DFT results

At the r2SCAN level, KMnO4 in Pnma shows an elastic constant (C44) of 1.8 GPa, an elastic constant (C55) of 13.4 GPa and an elastic constant (C66) of 7.9 GPa.

At the r2SCAN level, monoclinic Y$_5$ScSe$_6$ in C2/m shows an elastic constant (C11) of 133 GPa, an elastic constant (C12) of 48.0 GPa, an elastic constant (C13) of 71.7 GPa, an elastic constant (C22) of 133 GPa, an elastic constant (C23) of 72.1 GPa and an elastic constant (C33) of 108 GPa.

At the r2SCAN level, rhombohedral HfNb$_2$Cr$_8$Al in R3m shows an elastic constant (C11) of 334 GPa, an elastic constant (C12) of 167 GPa, an elastic constant (C13) of 159 GPa, an elastic constant (C33) of 342 GPa, an elastic constant (C44) of 79.9 GPa and an elastic constant (C14) of -11.9 GPa.

At the r2SCAN+rVV10 level, C6H18I6N2Pb in P21/c shows an elastic constant (C44) of 6.9 GPa, an elastic constant (C55) of 6.2 GPa, an elastic constant (C66) of 5.9 GPa, an elastic constant (C15) of 3.3 GPa, an elastic constant (C25) of 0.6 GPa and an elastic constant (C35) of 0.4 GPa.

According to r2SCAN, monoclinic Rb$_2$SrP$_2$O$_7$ in C2/c has an elastic constant (C11) of 90.5 GPa, an elastic constant (C12) of 27.8 GPa, an elastic constant (C13) of 33.1 GPa, an elastic constant (C22) of 87.6 GPa, an elastic constant (C23) of 23.1 GPa and an elastic constant (C33) of 72.5 GPa.

At the r2SCAN level, tetragonal GaCrRhO$_6$ in P4$_2$nm shows an elastic constant (C11) of 276 GPa, an elastic constant (C12) of 217 GPa, an elastic constant (C13) of 164 GPa, an elastic constant (C33) of 472 GPa, an elastic constant (C44) of 116 GPa and an elastic constant (C66) of 207 GPa.

At the r2SCAN level, Ni2Au2Zn3 in C2/m shows an elastic constant (C46) of -2.1 GPa.

According to r2SCAN, Ni3B in P21/m has an elastic constant (C11) of 299 GPa, an elastic constant (C12) of 184 GPa, an elastic constant (C13) of 191 GPa, an elastic constant (C22) of 297 GPa, an elastic constant (C23) of 226 GPa and an elastic constant (C33) of 293 GPa.

At the r2SCAN level, orthorhombic Y$_2$ZnS$_4$ in Pnma shows an elastic constant (C44) of 30.8 GPa, an elastic constant (C55) of 30.4 GPa and an elastic constant (C66) of 28.2 GPa.

According to r2SCAN, monoclinic Ba$_5$PdAg$_2$ in C2/c has an elastic constant (C11) of 18.9 GPa, an elastic constant (C12) of 12.2 GPa, an elastic constant (C13) of 11.0 GPa, an elastic constant (C22) of 25.7 GPa, an elastic constant (C23) of 15.6 GPa and an elastic constant (C33) of 32.6 GPa.

At the r2SCAN+rVV10 level, Ca2LaInSe4 in P2/m shows an elastic constant (C44) of 33.3 GPa, an elastic constant (C55) of 36.6 GPa, an elastic constant (C66) of 24.1 GPa, an elastic constant (C15) of -18.3 GPa, an elastic constant (C25) of 10.7 GPa and an elastic constant (C35) of 1.3 GPa.

At the r2SCAN level, monoclinic PrPO$_4$ in P2$_1$/c shows an elastic constant (C11) of 269 GPa, an elastic constant (C12) of 72.2 GPa, an elastic constant (C13) of 72.8 GPa, an elastic constant (C22) of 229 GPa, an elastic constant (C23) of 73.3 GPa and an elastic constant (C33) of 199 GPa.

At the r2SCAN level, monoclinic LaRh$_2$As$_2$ in C2/m shows an elastic constant (C11) of 243 GPa, an elastic constant (C12) of 93.9 GPa, an elastic constant (C13) of 79.6 GPa, an elastic constant (C22) of 157 GPa, an elastic constant (C23) of 47.7 GPa and an elastic constant (C33) of 121 GPa.

According to r2SCAN, tetragonal Sc$_3$RuAu$_2$ in P4/mmm has an elastic constant (C11) of 195 GPa, an elastic constant (C12) of 89.7 GPa, an elastic constant (C13) of 101 GPa, an elastic constant (C33) of 169 GPa, an elastic constant (C44) of 47.1 GPa and an elastic constant (C66) of 47.2 GPa.

At the r2SCAN level, hexagonal SrCaPd$_4$In$_2$ in P$\bar{6}$m2 shows an elastic constant (C11) of 129 GPa, an elastic constant (C12) of 63.4 GPa, an elastic constant (C13) of 27.0 GPa, an elastic constant (C33) of 59.9 GPa and an elastic constant (C44) of 23.7 GPa.

According to r2SCAN, Ag2TiSiO5 in P4/nmm has an elastic constant (C11) of 199 GPa, an elastic constant (C12) of 97.0 GPa, an elastic constant (C13) of 92.5 GPa, an elastic constant (C33) of 166 GPa, an elastic constant (C44) of 8.2 GPa and an elastic constant (C66) of 49.1 GPa.